Calculated properties

## Y2NiAs2 (P63/mmc)
r2SCAN meta-GGA results
DOS near E_F (about ±0.4 eV): 0.267 states/eV per atom